| formula | space group | system | functional | remark | result |
|---|---|---|---|---|---|
| SrRh2O6 | P-31m | - | DFT (r2SCAN) | - | near-EF spin polarization -92.30 %; maximum site-projected spin moment 0.992 μB |
| Ti3MoRu3Co | P4mm | - | DFT (LDA) | - | DOS near EF (about ±0.2 eV) 0.749 states/eV per atom; near-EF spin polarization -11.75 %; maximum site-projected spin moment 0.879 μB |
| Na2PtS2 | Immm | +0.8% [010] uniaxial strain | PET-OMAD-S+D3(BJ) (machine-learned potential) | - | volume 18.5 Å3/atom |
| Mn2IrAl2B2 | Cmmm | - | SevenNet-0 (machine-learned potential) | doubtful: it relaxed to a cell whose proportions differ from the given one's by over 8% | volume 10.5 Å3/atom |
| NbBAsO | P4/nmm | - | MACE-MPA-0 (machine-learned potential) | - | lowest optical phonon frequency at Γ (imaginary shown as negative) -482.1 cm^-1 |
| Ti3VB4 | Cm | +1.5% [100] uniaxial strain | DFT (PBEsol) | - | volume 10.1 Å3/atom |
| As3N5 | C2/c | - | vdW-DF-C09 | - | direction-averaged hole mass mh (harmonic mean) 1.033 m_e |
| Pb2CdSn2S5 | R-3m | +0.5% biaxial strain in the (0001) plane | PET-OMat-S (machine-learned potential) | - | volume 25.0 Å3/atom |
| Cu4TiPbS4Se2 | Cm | - | DFT (PBEsol) | - | volume 20.1 Å3/atom |
| NaTbSe2 | R-3m | - | DFT (PBEsol) | - | magnetic moment 1.50 μB/atom |
| Cs3NbO4 | Imm2 | +1.5% (001) biaxial strain | vdW-DF | - | electron band mass 0.53 m_e |
| ordered Ba0.5Sr0.5AuSi | P-6m2 | - | DFT (PBEsol) | - | formation energy from the elements -0.64 eV/atom |
| AgCu2O4 | Imma | -1.5% (010) biaxial strain | DFT (r2SCAN) | - | lattice constant b 10.20 Å; c 5.769 Å; density ρ 5.721 g/cm3; average distance from each atom to its closest neighbor 1.878 Å; smallest first-neighbour distance of copper 1.853 Å; longest Cu bond length in the first coordination shell 1.859 Å |
| CrSO4 | C2/c | - | PBEsol+SOC | - | magnetic moment 0.67 μB/atom |
| K2CrSi3O9 | P1 | - | PBE+U | - | volume 14.6 Å3/atom |
| NaZn2AlSe4 | Fmm2 | - | DFT (r2SCAN) | - | calculated E_gap 2.19 eV |